r2SCAN+rVV10 shifted to the HSE06 gap predicts that Tl3ErBi2Se6 in C2/m has a refractive index at 589 nm for light polarized along b of 4.45, a refractive index along a* (λ = 589 nm) of 4.48 and a refractive index at 589 nm for light polarized along c of 4.67.
r2SCAN+U shifted to the HSE06 gap gives BaFe2P2O8 in No. 1 a refractive index (589 nm, nearly ⊥ ab plane) of 1.78, a refractive index n for 589 nm light polarised nearly perpendicular to (010) of 1.80 and a refractive index at 589 nm in a direction 3° from the a axis of 1.83.